Calculated properties

When a neutral Rh vacancy (site 1 of 3) in Ti4Rh5Cu (space group P4/mmm) (40-atom cell, from the pure elements) is calculated with BEEF-vdW (remark: doubtful: it includes the strain energy of another functional's geometry), the formation energy is 2.01 eV.